Computed values

binary-encounter-Bethe (BEB) theory on Hartree-Fock orbitals with an ωB97M-V threshold predicts that gaseous Te(NEt2)(OH) (name: (diethylamido)(hydroxo)tellurium) (remark: not checked against measurements) has an electron-impact total ionization cross section (TICS) at 70 eV of 19.1 Å², an electron-impact total ionization cross section (TICS) at 100 eV of 18.5 Å², an electron-impact total ionization cross section (TICS) at 200 eV of 14.6 Å², an electron-impact total ionization cross section (TICS) at 500 eV of 8.56 Å² and an electron-impact total ionization cross section (TICS) at 1000 eV of 5.18 Å².

r2SCAN+rVV10 predicts that the reaction O-H* + InMe3 → O-InMe2* + CH4 (first ligand exchange) on amorphous Al2O3 with 7.2 OH per nm² (1.11 nm² cell) (remark: one patch of a glass that a learned potential made) has a Bader charge of the reacting H atom at the transition state of 0.46 e, a Bader charge of the reacting In atom at the transition state of 1.40 e and a Bader charge of the reacting C atom at the transition state of -0.47 e.

ωB97M-V/C-PCM//B3LYP-D4 gives the aqueous cleavage of the Si-O bond of Si(C6H5)(OH)2-OSiH3 (a cluster model of a low-k film or a silane's monolayer) by acid hydrolysis with H3O⁺ (3 further explicit waters, etchant at 1 mol/L, associative path) (remark: this method missed its lab check; probably too high, as the hydronium must stay beside the bond) a ΔG(separated reactants → reactant complex) at 25 °C of 34.1 kJ/mol, a free energy of TS1 (Si–O formation with H transfer) relative to the isolated reactants at 25 °C of 82.3 kJ/mol, a relative Gibbs energy of the intermediate adduct (25 °C, separated reactants taken as zero) of 77.5 kJ/mol, a free-energy change from the separated reactants to the second transition state (Si–O bond scission accompanied by hydrogen transfer) at 25 °C of 78.2 kJ/mol and a G(product complex) − G(separated reactants) at 25 °C of 55.0 kJ/mol.

r²SCAN gives the complex formed by the vacancy and a substitutional C dopant (VGe–CGe) in Ge (most stable geometry for each charge state) a ΔV_rel (q = -2, EF = EV) of -31.8 Å³, a ΔV_rel (q = -2, EF = EC) of -46.7 Å³, a (dE_f/dε_∥)_min over orientations, (001) biaxial strain, tension positive, q = -2, EF = E_VBM of 164 meV/%, a maximum dE_f/dε over defect orientations for biaxial tensile strain in the (001) plane, q = -2, EF at the VBM of 229 meV/%, a strain derivative of the defect formation energy for uniaxial stress along [110] (tensile strain positive), charge state -2, EF at the VBM, minimum over defect orientations of 49 meV/% and a max ∂E_form/∂ε for [110] uniaxial stress, tension positive, maximum taken over orientations, charge state q = -2, εF = VBM of 175 meV/%.

r²SCAN gives a Ga atom (bonded to 5 O; 2.62 Å from the defect) at interstitial H (charge +1; as a hydroxyl; nearest metals Ga at 2.5 Å, Ga at 2.5 Å, Ga at 2.6 Å, Ga at 2.8 Å and Ga at 2.8 Å) in amorphous Ga2O3 (remark: such values missed their lab check; a learned potential made the glass) a ⁷¹Ga quadrupolar coupling constant C_Q of 20.7 MHz and an asymmetry ηQ of the quadrupole coupling tensor of 0.17.

HSE06-D3//r2SCAN+rVV10 predicts that NF3 on Si(110) terminated by one H atom per surface Si atom (coverage 0.80 per nm², reacted: split into NHF2 (with H from the surface, unbound) and F (on Si), 1 F-N bond opened) (remark: not checked against measurements; other products may be lower) has a ΔE_ads, reactive, from the gas phase (exothermic < 0) of -3.28 eV.

transition-state theory with Eckart tunneling on PBE0-D3(BJ)//ωB97X-D3(BJ) predicts that the gas-phase oxidative addition RhCp(CO) + H2S → RhHCp(SH)(CO) (remark: the same calculation in ωB97M-V missed its lab check on rates; in ωB97M-V at 300 °C it's limited by collisions, so only an upper bound; overstated, as the saddle lies below the reactants; may be far slower at low pressure) has a log10 of the high-pressure-limit rate constant (cm³ molecule⁻¹ s⁻¹) at 100 °C of -9.4, a log10 of the high-pressure-limit rate constant (cm³ molecule⁻¹ s⁻¹) at 200 °C of -9.3, a log10 of the high-pressure-limit rate constant (cm³ molecule⁻¹ s⁻¹) at 300 °C of -9.3 and a log10 of the high-pressure-limit rate constant (cm³ molecule⁻¹ s⁻¹) at 400 °C of -9.3.

RPBE on rescaled rev-vdW-DF2 geometries gives substitutional Ag at the Ti site 0.4 Å below the Si/Ti-terminated TiSi(210) surface (b < c < a setting) (remark: the same calculation in rev-vdW-DF2 missed its lab check on pure metals) a substitution energy E_sub (Ag on the Ti site, elemental solid reference states) of 1.42 eV and a segregation energy relative to the equivalent site 5.1 Å below the surface (negative if this site is favored) of -1.79 eV.